DFT results

an O vacancy near the interface of SiO2 on Si(001) under 1.5% biaxial compression (2.7 Å into the amorphous SiO2 from interface 1, at a site bonded to 2 Si) was studied in HISS (remark: one site in one model; shallow levels aren't counted), where its charge state stable for all Fermi levels in the Si band gap equals 0.00 e.